niobium molybdenum nitride Nb3MoN4 in P-6m2, ε_biax = +1% in the (0001) plane by CHGNet 0.3.0 (machine-learned potential) -> strain-induced change in total energy 1.386 meV/atom, mean biaxial stress (tension positive) 2.179 GPa
ordered SnS0.5Se1.5 in Pmn21 by SCAN+rVV10 (remark: doubtful) -> electron band mass 0.31 mₑ
Co5Pt2 in C2/m by r²SCAN -> magnetization M 1.45 μ_B/atom
barium lead tantalum oxide BaPbTa2O6 in P4/mmm by HSE06 -> calculated electronic band gap 0.00 eV
RhNi4 intermetallic in I4/mmm, ε_biax = +1% in the (001) plane by SevenNet-l3i5 (machine-learned potential) -> mean atomic volume 11.7 Å^3/atom
Rh5Pt intermetallic in Cmmm by SevenNet-0 (machine-learned potential) -> mean atomic volume 14.5 Å^3/atom
triiron boride in Pnma by TM -> electronic density of states near the Fermi level (within about 0.4 eV) 0.821 states/eV per atom, spin polarization near the Fermi level -10.93 %, largest on-site spin moment 2.239 Bohr magnetons
AgCu4NiSn2 intermetallic in Pm, +2% (010) biaxial strain, out-of-plane dimension fixed by WC -> calculated electronic band gap 0.00 eV
FePdS2 in P-6m2, at 16 GPa by PBEsol (remark: doubtful) -> electronic density of states near the Fermi level (within about 0.2 eV) 0.837 states/eV per atom, spin polarization near the Fermi level -19.52 %, largest on-site spin moment 0.517 Bohr magnetons, MAE per atom (> 0 for easy axis) 0.003 meV/atom, magnetocrystalline anisotropy energy per unit volume (positive values favor an easy axis) 0.031 MJ/m³, orbital magnetic moment of the most magnetic element 0.022 Bohr magnetons
SbPSe in P4/nmm by r²SCAN+D3(BJ) -> a 3.614 Å, c-axis length 10.25 Å, theoretical density 5.748 g/cm³, average nearest-neighbour interatomic distance 2.752 Å
Hg3SnSe2Br6 in C2/m by HSE06 -> calculated electronic band gap 2.28 eV
silver bismuth fluoride AgBiF4 in Pmn21 by PBEsol -> enthalpy of formation -1.92 eV per atom
BaGe3O4 in P-62c by PBEsol -> elastic modulus C13 21.94 GPa, elastic modulus C33 171.9 GPa, elastic modulus C44 39.71 GPa, ν_VRH 0.292
iridium magnesium silicide Ir4Mg3Si in I4/mmm, lattice fixed to that of Ir4Zn3Si by r²SCAN -> bulk modulus 244 GPa
lithium nickel antimonide LiNi4Sb2 in R-3m by HISS (remark: doubtful: it relaxed to a cell whose proportions differ from the given one's by over 8%) -> electronic density of states near the Fermi level (within about 0.2 eV) 0.374 states/eV per atom
rubidium tantalum sulfide Rb3TaS4 in I-43m, lattice fixed to that of Rb3TaSe4 by optB86b-vdW -> hole effective mass mh* harmonically averaged over directions 1.857 mₑ